First-principles data

crystal & space group & system & method & energy relative to the unstrained cell [meV/atom] & uniaxial stress, positive in tension [GPa] \\
\hline
L12 FeNi$_3$ & Pm$\bar{3}$m & +1% [111] uniaxial strain & MACE-MPA-0 (machine-learned potential) & 1.118 & 3.199 \\